Calculated properties

* BiGa3O6 (P21/c): r2SCAN+rVV10 volume per atom 11.0 Å^3/atom
* CaNSbSr2 (P4/mmm, no. 123): r2SCAN volume per atom 26.2 Å^3/atom
* LaSbSiZn (P-4m2, no. 115): r2SCAN+rVV10 net magnetic moment μ 0.00 μB/atom
* CMn3W3 (Fd-3m, no. 227), double counting: fixed, bands: pbesol, kelvin: 600: PBEsol+DMFT at 600 K with a fixed double counting, paramagnetic PM-state E_gap (DMFT) 0.0 eV, DMFT mass enhancement 1.90, electronic specific heat coefficient γ per formula unit from dynamical mean-field theory 27.7 mJ/(mol K²), largest dynamically screened local magnetic moment along a single axis in the paramagnetic phase (DMFT) 0.98 Bohr magnetons, largest instantaneous local magnetic moment along one axis from DMFT 2.30 Bohr magnetons
* BOV3 (Cmcm, no. 63), (010) face: r2SCAN surface energy σ 2.12 J/m^2
* CoFe6GaRh4 (Pmmm, no. 47): r2SCAN largest local moment 3.31 Bohr magnetons, μ_0M_s 1.77 T, absolute spin polarisation at the Fermi level 0.00 %, magnetic energy difference ΔE = E_other − EFM (lowest-energy other order) 117.5 meV per magnetic atom
* Ni5SbSe2 (I4/mmm, no. 139): r2SCAN crystallographic density Dx 7.52 g/cc, E_hull (compound itself excluded from the hull) -8 meV/atom, E_coh 4.11 eV/atom, D(EF) 0.63 per eV per atom
* Cu2O6W (P63/mcm, no. 193): r2SCAN (remark: the magnetic order is undecided) net magnetic moment μ 0.00 μB/atom
* BOs3Pa (P-6m2, no. 187), (11-20) face: r2SCAN surface energy σ 1.94 J/m^2
* Cr2InNi (C2/m, no. 12): r2SCAN crystallographic density Dx 7.66 g/cc, E_hull (compound itself excluded from the hull) 50 meV/atom, E_coh 3.57 eV/atom, D(EF) 0.37 per eV per atom
* ZnTe (Pnma): r2SCAN computed smallest direct gap 1.34 eV; vs measured: ZnTe (F-43m): band gap = 2.3 eV (300 K)
* Ca3PS3Sc (P4/mmm, no. 123), light: sun, lifetime: 1, gap: HSE06, bands: semilocal: AMSET (on r2SCAN's bands) electron mobility in the cell 198.0 cm²/Vs, hole mobility μp in the solar cell 134.4 cm²/Vs
* Mo4B (Pmmn): r2SCAN volume per atom 13.5 Å^3/atom
* As5RuSi2Sn (Cmce, no. 64): r2SCAN+rVV10 volume per atom 20.4 Å^3/atom
* Bi2O3 (Fdd2, no. 43): r2SCAN crystallographic density Dx 8.22 g/cc, E_coh 3.82 eV/atom; vs measured: Bi2O3 (monoclinic, P21/c): cohesive energy = 3.573 eV per atom (0 K); Bi2O3 (α (bismite), P21/c): density = 9.371 g/cm³ (298 K, X-ray density)
* Fe4NiO8Zn (F-43m, no. 216): r2SCAN+U volume per atom 10.8 Å^3/atom